compound & symmetry & system & theory & remark & result \\
\hline
bixbyite indium(III) oxide & - & Zn substituting for In (Zn_In), indium site having 6 oxygen neighbours, mean distance 2.19 Å, excess of spin-up over spin-down worth 2 μB at charge +1 and 1 μB at charge 0 & DD-r2SCAN & the same atoms are lower as another defect; the carrier moves to other atoms on the way, and a lower barrier may exist; the host also self-traps holes; such barriers missed their lab check, and real ones can be far lower & classical hole capture barrier at charge 0 from the configuration coordinate diagram 0.03 eV; Marcus barrier for valence-band hole capture by the 0 charge state 0.00 eV \\
cubic gallium(III) arsenide & - & O-vacancy pair (O_As–V_Ga), total magnetic moment 2 μB for q = 0 and 1 μB for q = -1 & DFT-r2SCAN & from an extrapolated curve; such barriers missed their lab check, and real ones can be far lower & ΔE_b for electron capture, q = 0 (classical, from potential energy curves along the configuration coordinate) 1.44 eV; E_b (Marcus), electron capture, q = 0 2.20 eV; classical hole capture barrier at charge -1 from the configuration coordinate diagram 0.00 eV; Marcus barrier for valence-band hole capture by the -1 charge state 0.01 eV \\
monoclinic IGZO & P2/m & Al-vacancy pair (Al_Ga–V_Zn), cation-ordered cell, M = 1 μB at charge +1, M = 0 μB at charge 0 & DD-r2SCAN & one charge is never the lowest (negative U); from an extrapolated curve; such barriers missed their lab check, and real ones can be far lower & classical hole capture barrier at charge 0 from the configuration coordinate diagram 0.05 eV \\
cubic carbon & Fd-3m & substitutional Au impurity (Au_C), total magnetic moment 1 μB for q = +2 and 2 μB for q = +1 & DFT-r2SCAN & the spin is unsure; the carrier changes its orbital on the way; from an extrapolated curve; such barriers missed their lab check, and real ones can be far lower & classical hole capture barrier at charge +1 from the configuration coordinate diagram 0.02 eV; Marcus barrier for valence-band hole capture by the +1 charge state 0.02 eV \\
rutile (titania) & - & Rh substituting for Ti (Rh_Ti), total magnetic moment 1 μB for q = 0 and 0 μB for q = -1 & DFT-r2SCAN & depends on the cell's size; the host also self-traps holes; from an extrapolated curve; such barriers missed their lab check, and real ones can be far lower & classical hole capture barrier at charge -1 from the configuration coordinate diagram 0.01 eV \\
monoclinic gallium(III) oxide & - & O self-interstitial (O_i), total magnetic moment 0 μB for q = 0 and 1 μB for q = -1, metastable configuration at q = 0 & HISS & a lower electronic state was found; one charge is never the lowest (negative U); one vibration describes it poorly; such barriers missed their lab check, and real ones can be far lower & ΔE_b for electron capture, q = 0 (classical, from potential energy curves along the configuration coordinate) 0.90 eV \\
B4 zinc(II) oxide & - & Sb substituting for Zn (Sb_Zn), total magnetic moment 1 μB for q = +2 and 0 μB for q = +1 & DD-r2SCAN & one charge is never the lowest (negative U); such barriers missed their lab check, and real ones can be far lower & ΔE_b for electron capture, q = +2 (classical, from potential energy curves along the configuration coordinate) 0.26 eV; E_b (Marcus), electron capture, q = +2 0.11 eV; classical hole capture barrier at charge +1 from the configuration coordinate diagram 0.26 eV; Marcus barrier for valence-band hole capture by the +1 charge state 0.28 eV \\
theta-aluminum oxide & C2/m & N substituting for O (N_O), oxygen site having 3 aluminum neighbours, mean distance 1.83 Å, excess of spin-up over spin-down worth 0 μB at charge +3 and 1 μB at charge +2 & DFT-HSE06 & it has rearranged away from the named sites; the same atoms are lower as another defect; a lower electronic state was found; the carrier changes its orbital on the way; one vibration describes it poorly; such barriers missed their lab check, and real ones can be far lower & classical hole capture barrier at charge +2 from the configuration coordinate diagram 0.82 eV \\
wurtzite gallium(III) nitride & P63mc & Fe-vacancy pair (Fe_Ga–V_Ga), total magnetic moment 6 μB for q = -2 and 5 μB for q = -3, metastable configuration at q = -3 & DD-r2SCAN & the spin is unsure; from an extrapolated curve; such barriers missed their lab check, and real ones can be far lower & classical hole capture barrier at charge -3 from the configuration coordinate diagram 1.94 eV \\
w-aluminum nitride & - & As substituting for Al (As_Al), total magnetic moment 1 μB for q = -3 and 0 μB for q = -4 & DFT-r2SCAN & one charge is never the lowest (negative U); an unsure charge correction; one charge would lose its carrier to a band; such barriers missed their lab check, and real ones can be far lower & ΔE_b for electron capture, q = -3 (classical, from potential energy curves along the configuration coordinate) 0.27 eV; E_b (Marcus), electron capture, q = -3 0.27 eV \\
ordered Hf0.5Zr0.5O2 & Pc & Sc substituting for Hf (Sc_Hf), total magnetic moment 2 μB for q = +1 and 1 μB for q = 0 & DFT-r2SCAN & the same atoms are lower as another defect; one charge would lose its carrier to a band; the host also self-traps holes; from an extrapolated curve; such barriers missed their lab check, and real ones can be far lower & classical hole capture barrier at charge 0 from the configuration coordinate diagram 0.24 eV; Marcus barrier for valence-band hole capture by the 0 charge state 0.25 eV \\
hafnon (hafnium orthosilicate) & - & vanadium substituting for Hf, total magnetic moment 0 μB for q = +1 and 1 μB for q = 0 & DD-r2SCAN & such barriers missed their lab check, and real ones can be far lower & classical hole capture barrier at charge 0 from the configuration coordinate diagram 0.09 eV; Marcus barrier for valence-band hole capture by the 0 charge state 0.07 eV \\
zinc-blende GaP & F-43m & Ag on Ga's site, net spin 3 μB at charge +1 and 2 μB at charge 0 & DFT-HSE06 & the spin is unsure; such barriers missed their lab check, and real ones can be far lower & classical hole capture barrier at charge 0 from the configuration coordinate diagram 0.03 eV; Marcus barrier for valence-band hole capture by the 0 charge state 0.03 eV \\
β-Si3N4 & P63/m & Tc on Si's site, net spin 2 μB at charge -3 and 3 μB at charge -4, in a metastable form at charge -3 & DD-r2SCAN & one charge is never the lowest (negative U); an unsure charge correction; one vibration describes it poorly; such barriers missed their lab check, and real ones can be far lower & ΔE_b for electron capture, q = -3 (classical, from potential energy curves along the configuration coordinate) 2.06 eV; E_b (Marcus), electron capture, q = -3 0.45 eV; Marcus barrier for valence-band hole capture by the -4 charge state 1.42 eV \\
antiferrodistortive STO & - & Ni substituting for Ti (Ni_Ti), total magnetic moment 0 μB for q = 0 and 1 μB for q = -1 & DFT-HSE06 & one charge is never the lowest (negative U); the carrier changes its orbital on the way; depends on the cell's size; may include a distortion of the host itself; from an extrapolated curve; such barriers missed their lab check, and real ones can be far lower & ΔE_b for electron capture, q = 0 (classical, from potential energy curves along the configuration coordinate) 0.31 eV \\
rhombohedral LAO & - & vanadium substituting for Al, total magnetic moment 1 μB for q = +1 and 2 μB for q = 0 & HISS & the carrier changes its orbital on the way; from an extrapolated curve; such barriers missed their lab check, and real ones can be far lower & ΔE_b for electron capture, q = +1 (classical, from potential energy curves along the configuration coordinate) 0.98 eV; classical hole capture barrier at charge 0 from the configuration coordinate diagram 0.69 eV \\
4H-silicon carbide & P63mc & Si-O pair (Si_C–O_i), quasi-cubic C site, spin moment 1 μB in charge state +1 and 0 μB in charge state 0 & HISS & one charge is never the lowest (negative U); such barriers missed their lab check, and real ones can be far lower & ΔE_b for electron capture, q = +1 (classical, from potential energy curves along the configuration coordinate) 0.64 eV; E_b (Marcus), electron capture, q = +1 0.62 eV; Marcus barrier for valence-band hole capture by the 0 charge state 0.07 eV \\
hexagonal lanthana & P-3m1 & Ni substituting for La (Ni_La), total magnetic moment 1 μB for q = -2 and 0 μB for q = -3 & DD-r2SCAN & it has rearranged away from the named sites; a lower electronic state was found; the carrier changes its orbital on the way; such barriers missed their lab check, and real ones can be far lower & ΔE_b for electron capture, q = -2 (classical, from potential energy curves along the configuration coordinate) 0.11 eV; E_b (Marcus), electron capture, q = -2 0.07 eV \\
monoclinic zirconium dioxide & P21/c & Pd substituting for Zr (Pd_Zr), total magnetic moment 2 μB for q = +2 and 1 μB for q = +1, metastable configuration at q = +1 & HISS & the same atoms are lower as another defect; the host also self-traps holes; such barriers missed their lab check, and real ones can be far lower & classical hole capture barrier at charge +1 from the configuration coordinate diagram 0.01 eV; Marcus barrier for valence-band hole capture by the +1 charge state 0.01 eV \\
monoclinic HfO2 & P21/c & Lu on Hf's site next to a vacancy of O, on the O site with 3 Hf neighbours at a mean 2.08 Å, net spin 0 μB at charge +1 and 1 μB at charge 0, in a metastable form at charge 0 & DD-r2SCAN & the host also self-traps holes; such barriers missed their lab check, and real ones can be far lower & classical hole capture barrier at charge 0 from the configuration coordinate diagram 2.23 eV; Marcus barrier for valence-band hole capture by the 0 charge state 1.68 eV \\
rutile germania & - & Zn substituting for Ge (Zn_Ge), total magnetic moment 3 μB for q = +1 and 2 μB for q = 0 & DD-r2SCAN & such barriers missed their lab check, and real ones can be far lower & classical hole capture barrier at charge 0 from the configuration coordinate diagram 0.01 eV; Marcus barrier for valence-band hole capture by the 0 charge state 0.02 eV \\
diamond cubic Si & Fd-3m & Zn on Si's site next to interstitial Co, net spin 1 μB at charge 0 and 2 μB at charge -1 & DFT-r2SCAN & the spin is unsure; from an extrapolated curve; such barriers missed their lab check, and real ones can be far lower & ΔE_b for electron capture, q = 0 (classical, from potential energy curves along the configuration coordinate) 0.51 eV \\
alpha-quartz silicon dioxide & - & P-O pair (P_Si–O_i), total magnetic moment 1 μB for q = 0 and 0 μB for q = -1, metastable configuration at q = 0 & DFT-HSE06 & from an extrapolated curve; such barriers missed their lab check, and real ones can be far lower & classical hole capture barrier at charge -1 from the configuration coordinate diagram 0.21 eV \\
zinc-blende cadmium telluride & - & Ru substituting for Cd (Ru_Cd), total magnetic moment 3 μB for q = +1 and 4 μB for q = 0, metastable configuration at q = +1 & DD-r2SCAN & a lower electronic state was found; such barriers missed their lab check, and real ones can be far lower & ΔE_b for electron capture, q = +1 (classical, from potential energy curves along the configuration coordinate) 1.21 eV \\